First-principles data

At the HSE06 level, Al on N's site in wurtzite AlN (P63mc) (net spin 2 μB at charge 0 and 1 μB at charge -1) (remark: from an extrapolated curve; such barriers missed their lab check, and real ones can be far lower) shows an E_b,n (classical, CC diagram, q = 0 before capture) of 0.31 eV. According to r²SCAN, a Si dangling bond (backed by three Si, a centre of the Pb family) near the interface of SiO2/Si0.75Ge0.25(110) strained to Si (0.7 Å into the Si0.75Ge0.25 from interface 2, total charge 0, reaction: Si-H + H2O → Si-OH + H2) (remark: one path at one site in one model; the bonds that change differ from those named; the reactants have a lower arrangement; not checked against measurements) has a ΔE_IS relative to a lone neutral passivated DB and H2O gas of 0.49 eV. According to rev-vdW-DF2, the band of the Si-H stretch of SiH bonded to three Si (one mode per cell) at the reacting site before the step Cl* + H* → HCl(g) (at neighbouring atoms of two dimers in one row (Si-Cl and Si-H)) on otherwise clean Si0.75Ge0.25(001)-2×1 (cell area 2.4 nm²) (remark: not checked against measurements) has an absolute IR intensity A per cell (E-field perpendicular to the surface) of 11 km/mol. At the rev-vdW-DF2//r2SCAN+rVV10 level, the reaction WF6 → WF5* + F* (dissociative adsorption) on pristine Mo(110) surface (1.12 nm² surface cell) (remark: r2SCAN+rVV10 missed its lab check on barriers; a barrierless path may exist; a higher saddle may lie on the way; other bonds change too; the saddle covers only a later part of the step; the saddle covers only part of the step) shows a reverse barrier height E_b,rev of 1.15 eV.